Calculated properties

Crystal & System & Theory & Remark & Result \\
\hline
amorphous In-Ga-Zn oxide (In:Ga:Zn = 1:3:6) & In atom (bonded to 6 O; 3.67 Å from the defect) at interstitial H (charge -1; as H on metal; nearest metals Zn at 1.7 Å, Zn at 1.7 Å, Zn at 2.9 Å, Ga at 3.0 Å and Zn at 3.3 Å) & r²SCAN & not checked against measurements; a learned potential made the glass; usually not the lowest form at this charge; includes a lasting rearrangement of the glass; without the cell's charged background, about 0.2 eV higher per unit of positive charge; with the core hole its sign may differ & initial-state In 1s binding energy relative to the average for indium in the defect-free film -0.15 eV; defect-induced initial-state shift in the In 1s binding energy of the same atom 0.01 eV \\
MoF$_6$/r-SnO$_2$(110) (clean) & adsorbed as the whole molecule, 0.78 per square nanometre & HSE06-D3//r2SCAN+rVV10 & not checked against measurements; the gap nearly closes, so it's sensitive to the cell and method; depends on the slab's thickness; at best metastable, as a reacted form is lower in r2SCAN+rVV10 & adsorption energy, defined as E(adsorbate/surface) − E(surface) − E(free adsorbate) -0.87 eV \\